Simulation summary

Task: estimate the PBE result for PdSe (Fm-3m, No. 225) (remark: doubtful: it includes the strain energy of another functional's geometry).
Answer: E − E(P42/m) 99.39 meV/atom

Task: estimate the TPSS result for V2O3 (R-3m) (at 8 GPa).
Answer: DOS near E_F (about ±0.2 eV) 0.326 states/eV per atom